{"formula": "Ru(CO) adsorbed on Ru(0001) with an O precoverage of 9.8 nm⁻²", "case": "supercell area of 1.02 nm²", "xc": "rev-vdW-DF2", "minimum Ru(ads)-Ru(surf) bond distance [Å]": 2.39, "Ru–C bond length in the adsorbate [Å]": 1.92, "C–O bond length in the adsorbate [Å]": 1.16}
{"formula": "(2,4-dimethylpentadienyl)(ethylcyclopentadienyl)ruthenium adsorbed on bare RuAl(110)", "case": "adsorbed as the whole molecule, 1.00 per square nanometre", "xc": "r2SCAN+rVV10", "remark": "partly dissociated, with a bond stretched by over 18%", "shortest interfacial Ru–Ru bond (adsorbate–surface) [Å]": 2.75, "shortest bond length between an Ru atom of the adsorbate and an Al atom of the surface [Å]": 2.57, "shortest bond length between an C atom of the adsorbate and an Ru atom of the surface [Å]": 2.16, "shortest bond length between an H atom of the adsorbate and an Ru atom of the surface [Å]": 1.81, "maximum change in Ru–C bond length upon adsorption [Å]": 0.882, "maximum change in C–H bond length upon adsorption [Å]": 0.104}